First-principles data

HISS+SOC run on MoPtGa (Cmmm), +2% uniaxial strain along [100] finished: calculated bandgap = 0.0 eV